Ta3Nb2CN4 (P3m1, trigonal), neutral V_C, simulation box of 40 atoms; DFT-r2SCAN; electronic DOS in a window of about ±0.4 eV centered on the Fermi energy 0.236 states/eV per atom
V5B2C (I4/mcm), neutral B interstitial, 32-atom cell; DFT-r2SCAN; electronic DOS in a window of about ±0.4 eV centered on the Fermi energy 0.371 states/eV per atom
Mn2Co4AlGe (R-3m); WC; electronic DOS in a window of about ±0.4 eV centered on the Fermi energy 0.501 states/eV per atom; spin polarization near E_F 68.32 %; largest local spin magnetic moment μ_spin 2.898 μ_B
BaCu2Sb2 (P4/nmm, tetragonal), neutral V_Ba, simulation box of 30 atoms; optB88-vdW; electronic DOS in a window of about ±0.4 eV centered on the Fermi energy 0.381 states/eV per atom